At the harmonic transition-state theory on RPBE//rev-vdW-DF2 level, N₂H₄* → NH₂NH* + H* on Mo(110) already carrying 4.5 × 10¹⁴ N(CH₃)₂/cm² (lateral cell area: 1.12 nm²) (remark: the layer rearranges into a higher form than its reference, and a lower one may exist; any barrier to entering the layer is left out) shows a log10 of the unblocked reaction probability per gas-surface encounter at 300 °C (no blocking by the layer) of -12.8.
At the harmonic transition-state theory on optB88-vdW//rev-vdW-DF2 level, the reaction CH3CH(CH3)OH* → CH3CH(CH2)OH* + H* on Ru(0001) precovered with 1.3 hfac per nm² (1.59 nm² cell, hfac: hexafluoroacetylacetonate) (remark: the same calculation in rev-vdW-DF2 missed its lab check on clean surfaces' barriers; any barrier to entering the layer is left out; may be too fast, as any rise to the separated fragments isn't counted) shows a log10 of the unblocked reaction probability per gas-surface encounter at 300 °C (no blocking by the layer) of 0.0.
According to harmonic transition-state theory on rev-vdW-DF2, Cl transfer to the surface (SiH₂Cl₂* → SiH₂Cl* + Cl*) on the Si-terminated Mo₃Si(110) slab with a preadsorbed I layer of 5.9 atoms nm⁻² (lateral cell area: 1.35 nm²) (remark: this method missed its lab check on clean surfaces' barriers; the saddle has no imaginary mode on a rigid slab; the layer rearranges into a higher form than its reference, and a lower one may exist; any barrier to entering the layer is left out; DFT didn't follow the whole path) has a log10 of the unblocked reaction probability per gas-surface encounter at 300 °C (no blocking by the layer) of -18.8.
At the harmonic transition-state theory on optB88-vdW//rev-vdW-DF2 level, the reaction Cu(hfac)(cod)* → Cu(CF3C(O)CC(CF3)O)(cod)* + H* on Al-terminated θ-CuAl2(001) precovered with 1.6 hfac per nm² (1.83 nm² cell, cod: 1,5-cyclooctadiene, hfac: hexafluoroacetylacetonate) (remark: the same calculation in rev-vdW-DF2 missed its lab check on clean surfaces' barriers; the surface itself rearranges; the layer rearranges into a higher form than its reference, and a lower one may exist; may be too fast, as any rise to the separated fragments isn't counted) shows a log10 of the unblocked reaction probability per gas-surface encounter at 300 °C (no blocking by the layer) of 0.0.